Computed values

At the r²SCAN level, AlNb₂Ta (#123) shows a density of states within about 0.2 eV of the Fermi energy of 0.596 states/eV per atom. According to vdW-DF3-opt1, Zn₃Cu₂Ni (#123) has a density of states within about 0.2 eV of the Fermi energy of 0.359 states/eV per atom. At the r²SCAN level, the (110) surface of Al₅CoRu₄ (#123) (slab thickness = 8.3 Å) shows a density of states within about 0.2 eV of the Fermi energy of 0.878 states/eV per atom. At the HSE level, the (100) surface of SrCa2Ga2 (I4/mmm) (9.7 Å film) shows a density of states within about 0.2 eV of the Fermi energy of 0.606 states/eV per atom. At the vdW-DF-C09 level, the (0001) surface of Mn2Ga2Sn (P-3m1) (9.9 Å film) shows a density of states within about 0.2 eV of the Fermi energy of 0.845 states/eV per atom, a spin polarisation of the electronic states near the Fermi level of -38.37 % and a largest on-site spin moment of 2.784 μB. According to mBEEF, the (100) surface of Zn₂AuPd₈ (#12) (slab thickness = 13.1 Å) has a density of states within about 0.2 eV of the Fermi energy of 0.810 states/eV per atom. At the AM05 level, the (112̄0) surface of AlZnHf₄N₂ (#187) (slab thickness = 6.4 Å) shows a density of states within about 0.2 eV of the Fermi energy of 0.559 states/eV per atom. According to GGA-PBEsol, the (112̄0) surface of NbLaSi₃ (#194) (slab thickness = 6.2 Å) has a density of states within about 0.2 eV of the Fermi energy of 0.610 states/eV per atom. At the GGA-PBEsol level, the (010) surface of CoRuTi₂Si₂ (#31) (slab thickness = 12.2 Å) shows a density of states within about 0.2 eV of the Fermi energy of 0.843 states/eV per atom. At the LDA (VWN) level, the (100) surface of LuPb2 (I4/mmm) (5.8 Å film) shows a density of states within about 0.2 eV of the Fermi energy of 1.063 states/eV per atom. According to HSE, the (101̄0) surface of Cu₄Ti₃Ge₂ (#189) (slab thickness = 10.6 Å) has a density of states within about 0.2 eV of the Fermi energy of 0.362 states/eV per atom. According to HSE, the (001) surface of SnZnCa (#62) (slab thickness = 15.9 Å) has a density of states within about 0.2 eV of the Fermi energy of 0.175 states/eV per atom. At the HSE level, the (010) surface of AlIn₂F₆ (#12) (slab thickness = 3.6 Å) shows a density of states within about 0.2 eV of the Fermi energy of 0.052 states/eV per atom. According to BEEF-vdW, the (100) surface of Zn₃LaSi (#107) (slab thickness = 8.3 Å) has a density of states within about 0.2 eV of the Fermi energy of 0.635 states/eV per atom. At the HSE level, the (110) surface of CuAu₅ (#123) (slab thickness = 8.1 Å) shows a density of states within about 0.2 eV of the Fermi energy of 0.252 states/eV per atom. At the HSE level, the (110) surface of Pt (platinum) (#139) (slab thickness = 16.6 Å) shows a density of states within about 0.2 eV of the Fermi energy of 0.920 states/eV per atom. According to GGA-PBEsol, the (010) surface of In₂Cu₂Sb (#12) (slab thickness = 11.5 Å) has a density of states within about 0.2 eV of the Fermi energy of 0.367 states/eV per atom. According to MS-B86bl, the (100) surface of VNbTi₂O₈ (#44) (slab thickness = 9.8 Å) has a density of states within about 0.2 eV of the Fermi energy of 0.175 states/eV per atom, a spin polarisation of the electronic states near the Fermi level of 95.46 % and a largest on-site spin moment of 2.203 μB. At the GGA-PBEsol level, a (112̄0)-cut slab of HfN (hafnium mononitride) (~8 Å thick) shows a density of states within about 0.2 eV of the Fermi energy of 0.331 states/eV per atom. At the HSE level, the (110) surface of Y3ScIn4 (P4/mmm) (7.7 Å film) shows a density of states within about 0.2 eV of the Fermi energy of 0.754 states/eV per atom. At the GGA-PBEsol level, the (11-20) surface of InSnSb (R3m) (4.2 Å film) (remark: doubtful) shows a density of states within about 0.2 eV of the Fermi energy of 0.398 states/eV per atom. According to GGA-PBEsol, a (100)-cut slab of Al₂Mo₂Ti (slab thickness of about 10 Å, indexed in the ordered cell, Al atoms nearest the surface replaced with Pt) has a density of states within about 0.2 eV of the Fermi energy of 0.970 states/eV per atom. According to LDA, the (110) surface of Pt₂La₃Si₄ (#12) (slab thickness = 7.8 Å) has a density of states within about 0.2 eV of the Fermi energy of 0.679 states/eV per atom. At the HSE level, CoFeTe₄ (#10) shows a density of states within about 0.2 eV of the Fermi energy of 0.286 states/eV per atom, a spin polarisation of the electronic states near the Fermi level of 9.04 % and a largest on-site spin moment of 2.824 μB.